DFT results

| Crystal | Method | Hf-O distance to the leaving ligand in the reactant [Å] | Total Wiberg-Mayer bond order to the leaving ligand | Relaxed force constant of the bond that breaks [N/m] | Bader charge on the leaving ligand in the reactant [e] | Electronic dissociation energy to unrelaxed fragments [kJ/mol] |
|---|---|---|---|---|---|---|
| gas-phase reaction HfCp(OH)3 → HfCp(OH)2 + OH | PBE0-D3(BJ) | 1.937 | 0.99 | 283 | -0.68 | 541 |
| gas-phase reaction Hf(NMe2)(OH)3 → Hf(NMe2)(OH)2 + OH | PBE0-D3(BJ) | 1.938 | 0.97 | 313 | -0.69 | 554 |